formula & symmetry & method & result & lab value \\
\hline
H1 S2 Sc1 & Cmc2_1 & vdW-DF3-opt2 & magnetic moment 0.00 μB per atom & - \\
Au1 Si1 Th1 & P-6m2 & anisotropic Eliashberg theory in PBEsol & superconducting temperature by anisotropic Eliashberg theory 7.8 K & - \\
Sn2(BF4)F3 & Cc & r²SCAN+rVV10 & magnetic moment 0.00 μB per atom & - \\
Ba3Fe2O7 & Cmce & DFT-HSE06 & magnetic moment 0.00 μB per atom & - \\
Bi1 Ni9 S8 Te1 & P4/mmm & PBEsol+DMFT at 600 K with a fixed double counting, paramagnetic & paramagnet's gap by DMFT 0.0 eV; mass enhancement by DMFT 1.4; electronic heat capacity coefficient γ by DMFT, per formula unit 36.9 mJ/(mol K²); largest instantaneous local moment along one axis by DMFT 1.05 μB; paramagnet's largest lasting local moment along one axis by DMFT 0.2 μB & - \\
Bi2OCl2F2 & C2/m & DFT-HSE06 & theoretical least direct gap 4.13 eV & - \\
As1 Fe1 Mn2 O6 & P-1 & r²SCAN+U & formation energy -1.79 eV per atom & - \\
PdH & Fm-3m & DFT-PBE & bulk modulus 175 GPa & bulk modulus = 130 GPa (298 K, DAC XRD compression) \\
WOCl3 (tungsten oxytrichloride) & P-1 & r²SCAN+rVV10 & density 4.52 g/cm³; cohesive energy 4.52 eV/atom & - \\
La1 Se2 Tl1 & P6_3/mmc & r²SCAN+rVV10 & density 6.55 g/cm³; energy above competing phases 7 meV/atom; cohesive energy 4.63 eV/atom & - \\
Cu1 K1 Na2 O2 & I4mm & DFT-r2SCAN & density 2.99 g/cm³; energy above competing phases -9 meV/atom & - \\
Au2 Hg1 Pd5 & I4/mmm & DFT-PBE & formation energy -0.08 eV per atom & - \\